Computed values

formula  theory  remark  hopping barrier on the upper terrace [eV]  hopping barrier along the step's foot [eV]  barrier for descending the step by a hop, from its upper edge [eV]  Ehrlich-Schwoebel barrier by a hop (descent saddle less terrace saddle) [eV]  barrier for descending the step by exchange, from its upper edge [eV]  Ehrlich-Schwoebel barrier by exchange (descent saddle less terrace saddle) [eV]
a single Zr adatom at a B step (with a triangular microfacet) of Ir(111)  RPBE  the same calculation in r2SCAN+rVV10 missed its lab check on barriers  0.341  0.501  0.734  0.513  0.690  0.469